Simulation summary

r2SCANh predicts that MoO3Y (Pnma) has a net magnetic moment μ of 0.00 Bohr magnetons per atom.